[r2SCAN0] MgSnGe2O4 in I4mm: calculated Eg = 2.51 eV
[HSE06@PBE] HfSi5N8 in Pm: calculated Eg = 4.25 eV
[LDA] Li3Cu2Zn3 in P4mm: calculated Eg = 0.00 eV
[HSE06@PBE] MgZnO2 in P3m1, -4.5% biaxial strain in the (0001) plane, other dimensions held: calculated Eg = 3.86 eV [lab value: Mg0.5Zn0.5O (alloy): band gap = 4.5 eV (film)]
[GW (G0W0@PBE)] h-MgO, under biaxial strain of -2.4% in the (11-20) plane: calculated Eg = 5.65 eV [lab value: unstrained MgO (cubic, Fm-3m): band gap = 7.5 eV]
[PBE] Pd3Te in Fm-3m: calculated Eg = 0.00 eV [lab value: Pd3Te (phase not stated): band gap = 0 eV (a metal, no gap)]
[PBE+D3(BJ)] Cd7S3Se2Te2 in Imm2: calculated Eg = 0.44 eV
[PBE0@PBE] S in P3121: calculated Eg = 3.48 eV [lab value: S (native sulfur, Fddd): band gap = 2.6 eV (approximate)]
[PBE+D3(BJ)] chalcopyrite ZnSnP2 in I-42d, uniaxial strain ∥ [001]: -3%: calculated Eg = 0.86 eV [lab value: ZnSnP2 (chalcopyrite, I-42d): band gap = 1.45 eV (300 K, direct, undoped)]
[r2SCAN] RbLaAl2Ge2 in Pmm2, using the CsLaAl2Ge2 cell parameters: calculated Eg = 0.00 eV
[LDA] Au4AgIn2Sn in Pmm2, uniaxial strain ∥ [100]: -0.75%: calculated Eg = 0.00 eV
[HSEsol] TiGeSi2O8 in P3m1, at 10 GPa: calculated Eg = 6.36 eV
[PBEsol] Nb2CAl MAX phase in P63/mmc: calculated Eg = 0.00 eV [lab value: band gap = 0 eV (MAX phase, a metal, no gap)]
[HSE06@PBE] zinc-blende GaN in F-43m, +1.5% biaxial strain in the (001) plane, other dimensions held: calculated Eg = 2.48 eV [lab value: unstrained GaN (zincblende, F-43m): band gap = 3.3 eV (low temperature)]
[PBEsol] NaYPd10 in P6/mmm, -1.6% uniaxial strain along [0001]: calculated Eg = 0.00 eV
[PBE] ordered CsCl0.5Br0.5 in Fm-3m: calculated Eg = 5.01 eV